Calculated properties

compound & symmetry & system & theory & result \\
\hline
Pt3AgGa2 & P4/mmm & - & GGA-PBEsol & density of states within about 0.2 eV of the Fermi level 0.339 states/eV per atom; shear modulus (Hill average) 43.40 GPa; Young's modulus (Hill average) 121.0 GPa; elastic constant C11 291.6 GPa; elastic constant C12 116.1 GPa; elastic constant C13 167.0 GPa \\
CoNiCuAl2 & P3m1, trigonal & (11-20) facet, 7.8 Å film & r2SCAN meta-GGA & work function 4.7 eV \\
Ba2NiAuAs2 & P-6m2, hexagonal & neutral vacant Ni site, 24-atom cell & GGA-PBEsol & density of states within about 0.4 eV of the Fermi level 0.454 states/eV per atom \\
ZrRuIrAl & F-43m, cubic & (110) facet, 6.6 Å film & HSE06 hybrid DFT & work function 4.2 eV \\
tetragonal zircon bismuth orthovanadate & - & - & GGA-PBEsol & energy of formation -2.0 eV per atom \\
Ta2Ru3Co3 & P4mm, tetragonal & - & r²SCAN+rVV10 & density of states within about 0.4 eV of the Fermi level 1.014 states/eV per atom \\
Ca2RuH6 & Fm-3m, cubic & - & evGW0@r²SCAN & computed smallest direct gap 4.277 eV \\
CoPtNiAl & R3m, rhombohedral & (11-20) facet, 4.0 Å film & GGA-PBEsol & surface energy 2.0 J/m² \\